DFT results

Crystal  Symmetry  Functional  Computed VBM–CBM gap [eV]
BeNaP  P63/mmc  HSEsol  2.11
LaTiO4H  Aem2  r2SCAN+rVV10  2.71